subsurface O interstitial in Ir(111), the most weakly bound atom of an adsorbed layer of 10.3 O atoms/nm² (6 per cell), with the others left on the surface, most stable site up to 2.15 Å deep; rev-vdW-DF2; largest O-induced displacement of a host atom (all O atoms in the cell combined): 1.06 Å; elastic energy stored in the cell's host lattice by all its oxygen atoms: 3.91 eV
H2 on amorphous Al2O3 bearing 7.2 nm⁻² F, coverage 0.90 per nm², intact; HSE06-D3//r2SCAN+rVV10 (remark: not checked against measurements; one small patch, and a learned potential made the glass; the surface is metastable, as it has a lower form); binding energy to the surface (negative if bound): -0.19 eV
a-SiO2 slab with 4.1 surface OH per nm², inhibitor layer of 1-hexyne (bound by BuCCH + H* → C6H11*), 1.45 nm² cell, 0.7 molecules per nm²; r2SCAN+rVV10 (remark: one patch of a glass that a learned potential made; the slab has a lower form; this layer may not form); highest occupied Kohn-Sham eigenvalue of the slab, measured from the vacuum level: -6.56 eV; vacuum-referenced conduction band minimum (CBM) of the slab: -1.99 eV
InGaZnO4 (space group P2/m), W on In's site next to a vacancy of In, with its cations ordered, in its lowest form at each charge; HSE06 (remark: the supercell may bias an open shell's anisotropy; not checked against measurements); lowest eigenvalue of the elastic dipole tensor in charge state -1, with the Fermi level at the VBM (positive for lattice expansion): -5.6 eV; elastic dipole tensor, middle principal component, q = -1, EF at VBM, positive if the defect expands the lattice: -4.7 eV; highest principal component of the elastic dipole tensor, P_max (charge state -1, Fermi level at the valence band maximum, positive for expansion of the host): 0.7 eV
gaseous AuMe3(CNMe), CNMe: methyl isocyanide; ωB97M-V//PBE0-D3(BJ); spin multiplicity of the ground state: 1
aqueous equilibrium [MnCl3(H2O)2]⁻ + Cl⁻ ⇌ [MnCl4]²⁻ + 2 H2O; ωB97M-V/C-PCM//B3LYP-D4 with no outer waters (remark: the same calculation in ωB97M-V/SMD missed its lab check); common logarithm of the equilibrium binding constant at 25 °C: 3.3
Al_Ta in the TaC(001)/m-HfO2(001)/TaC(001) stack, in the electrode's outer plane at interface 1, at a site bonded to 5 C + 1 O, 7.5×10¹³ per cm²; LAK (remark: one site in one model; includes another atom's leaving its site; another form of the defect shifts it differently; only its sign was checked against measurements); ΔΦB,n (> 0 when the effective work function increases): 0.24 eV
unpassivated (010)-oriented NiSi (Pnma axes, with b the smallest lattice constant), tricarbonyl(trimethylenemethane)ruthenium adsorbed on a full inhibitor layer of aniline (bound by aniline → C6H6N* + H*; 2.7 per nm²), less one molecule per cell,, 1.13 nm² cell; optB88-vdW//r2SCAN+rVV10 (remark: not checked against measurements; the slab has a lower form); molecular E_ads, negative for exothermic adsorption: -1.02 eV